Calculated properties

According to PBE0-D3(BJ)//ωB97X-D3(BJ), the gas-phase dissociative ionization e⁻ + BH(OH)2 → B(OH)2⁺ + H + 2 e⁻ (remark: not checked against measurements) has a 0 K thermochemical limit for the reaction of 11.18 eV. According to r2SCAN-D4//ωB97X-D3(BJ), the gas-phase ion-pair formation e⁻ + SiMeCl2 → SiCl2⁻ + CH3⁺ + e⁻ (remark: not checked against measurements) has a 0 K thermochemical limit for the reaction of 10.94 eV. According to r2SCAN-D4//ωB97X-D3(BJ), the gas-phase ion-pair formation e⁻ + MoO2(acac) → MoO(acac)⁺ + O⁻ + e⁻ (acac: acetylacetonato) (remark: not checked against measurements) has a 0 K thermochemical limit for the reaction of 11.70 eV. At the PBE0-D3(BJ)//ωB97X-D3(BJ) level, the gas-phase dissociative electron attachment e⁻ + Ga(CH2tBu)Cl2 → Ga(CH2tBu)Cl⁻ + Cl (remark: not checked against measurements) shows a 0 K thermochemical limit for the reaction of 2.52 eV. At the ωB97M-V//ωB97X-D3(BJ) level, the gas-phase ion-pair formation e⁻ + Mo(CO)(CNMe) → Mo(CO)⁺ + CNMe⁻ (as loosely held pieces) + e⁻ (CNMe: methyl isocyanide) (remark: not checked against measurements; a ground state's spin is unsure) shows a 0 K thermochemical limit for the reaction of 7.92 eV. At the CCSD(T)//ωB97X-D3(BJ) level, the gas-phase dissociative ionization e⁻ + RuOF3 → RuF3⁺ + O + 2 e⁻ (remark: not checked against measurements; some of this molecule's thresholds have a large triples correction; a ground state's spin is unsure) shows a 0 K thermochemical limit for the reaction of 14.74 eV. At the B2GP-PLYP-D3(BJ)//ωB97X-D3(BJ) level, the gas-phase electron–GeCl₃Br collision process yielding the GeCl₃⁺ fragment ion, a neutral Br atom and 2 free electrons (remark: not checked against measurements) shows a 0 K thermochemical limit for the reaction of 11.65 eV. At the ωB97M-V//ωB97X-D3(BJ) level, the gas-phase dissociative ionization e⁻ + AlCl(NMe2) → Al(NMe2)⁺ + Cl + 2 e⁻ (remark: not checked against measurements) shows a 0 K thermochemical limit for the reaction of 10.90 eV. According to ωB97M-V//ωB97X-D3(BJ), the gas-phase dissociative ionization e⁻ + MnI(CO)3 → Mn(CO)3⁺ + I + 2 e⁻ (remark: not checked against measurements; far from the other functionals; a ground state's spin is unsure) has a 0 K thermochemical limit for the reaction of 9.09 eV. According to CCSD(T)//ωB97X-D3(BJ), the gas-phase dissociative ionization e⁻ + SnMe2F → SnMe2 + F⁺ + 2 e⁻ (remark: not checked against measurements) has a 0 K thermochemical limit for the reaction of 21.34 eV. At the r2SCAN-D4//ωB97X-D3(BJ) level, the gas-phase dissociative electron attachment e⁻ + Si(vinyl)2 → Si(vinyl) + C2H3⁻ (remark: not checked against measurements) shows a 0 K thermochemical limit for the reaction of 2.85 eV. At the PBE0-D3(BJ)//ωB97X-D3(BJ) level, the gas-phase dissociative ionization e⁻ + AlMe2(nPr) → AlMe(nPr)⁺ + CH3 + 2 e⁻ (remark: not checked against measurements) shows a 0 K thermochemical limit for the reaction of 9.29 eV. At the r2SCAN-D4//ωB97X-D3(BJ) level, the gas-phase dissociative electron attachment e⁻ + Ge(tBu)Cl3 → Ge(tBu)Cl2 + Cl⁻ (remark: not checked against measurements) shows a 0 K thermochemical limit for the reaction of 0.34 eV. At the PBE0-D3(BJ)//ωB97X-D3(BJ) level, the gas-phase dissociative ionization e⁻ + Mg(vinyl)Cl → Mg(vinyl)⁺ + Cl + 2 e⁻ (remark: not checked against measurements) shows a 0 K thermochemical limit for the reaction of 11.52 eV. At the ωB97M-V//ωB97X-D3(BJ) level, the gas-phase dissociative ionization e⁻ + Co(C2Me2)(CO)(NO) → Co(C2Me2)(NO) + CO⁺ + 2 e⁻ (C2Me2: 2-butyne) (remark: not checked against measurements; spin-contaminated) shows a 0 K thermochemical limit for the reaction of 15.29 eV. According to r2SCAN-D4//ωB97X-D3(BJ), non-resonant production of the Pd⁺/S⁻ ion pair by electron impact on gaseous PdS (remark: not checked against measurements; includes a large, rough spin-orbit shift) has a 0 K thermochemical limit for the reaction of 9.52 eV. According to ωB97M-V//ωB97X-D3(BJ), the gas-phase dissociative ionization e⁻ + TaFCl2 → TaFCl + Cl⁺ + 2 e⁻ (remark: not checked against measurements; a ground state's spin is unsure; spin-contaminated) has a 0 K thermochemical limit for the reaction of 18.02 eV. At the CCSD(T)//ωB97X-D3(BJ) level, the gas-phase dissociative ionization e⁻ + TiEtCl3 → TiEtCl2 + Cl⁺ + 2 e⁻ (remark: not checked against measurements; some of this molecule's thresholds have a large triples correction) shows a 0 K thermochemical limit for the reaction of 17.26 eV. According to CCSD(T)//ωB97X-D3(BJ), the gas-phase dissociative electron attachment e⁻ + BH(NEt2) → BH⁻ + NEt2 (remark: not checked against measurements) has a 0 K thermochemical limit for the reaction of 4.40 eV. At the B2GP-PLYP-D3(BJ)//ωB97X-D3(BJ) level, the gas-phase dissociative ionization e⁻ + RhCp(CO)(CNMe) → RhCp(CO) + CNMe⁺ + 2 e⁻ (CNMe: methyl isocyanide) (remark: not checked against measurements; a ground state's spin is unsure) shows a 0 K thermochemical limit for the reaction of 13.84 eV. According to B2GP-PLYP-D3(BJ)//ωB97X-D3(BJ), gas-phase negative ion formation via e⁻ + PdCl₂ → PdCl + Cl⁻ (remark: not checked against measurements) has a 0 K thermochemical limit for the reaction of -1.40 eV. At the PBE0-D3(BJ)//ωB97X-D3(BJ) level, gas-phase negative ion formation via e⁻ + C₃F₃ → CFCCF + F⁻ (parent molecule: trifluoropropargyl radical) (remark: not checked against measurements; a ground state's spin is unsure) shows a 0 K thermochemical limit for the reaction of 1.71 eV. At the r2SCAN-D4//ωB97X-D3(BJ) level, the gas-phase ion-pair formation e⁻ + Ta(NtBu)Br → Ta(NtBu)⁺ + Br⁻ + e⁻ (remark: not checked against measurements; a ground state's spin is unsure) shows a 0 K thermochemical limit for the reaction of 7.51 eV. According to ωB97M-V//ωB97X-D3(BJ), the gas-phase dissociative electron attachment e⁻ + Al(NMe2)2 → Al(NMe2) + NMe2⁻ (remark: not checked against measurements) has a 0 K thermochemical limit for the reaction of 1.33 eV.